DFT results

We ran r²SCAN on CaMgMnN₂ in P3̄m1, No. 164 and found that its V/N is 12.9 Å³ per atom. We ran r²SCAN on LiAg₂VO₄ in P2/c, No. 13 and found that its V/N is 13.6 Å³ per atom. We ran r²SCAN+U on Co₃(AsO₄)₂ in Amm2, No. 38 and found that its V/N is 11.6 Å³ per atom. We ran r²SCAN on BaPd3Si5 in Cm and found that its V/N is 19.4 Å³ per atom. When Pd₂SeS in I4/mmm, No. 139 is calculated with r²SCAN+rVV10, the V/N is 18.5 Å³ per atom. When BiSnF₅ in P2₁, No. 4 is calculated with r²SCAN+rVV10, the V/N is 16.4 Å³ per atom. When Bi₂TeSe₆ in C2/m, No. 12 is calculated with r²SCAN+rVV10, the V/N is 30.8 Å³ per atom. We ran r²SCAN+rVV10 on SrGa₂BiAs in P2₁/m, No. 11 and found that its V/N is 27.4 Å³ per atom.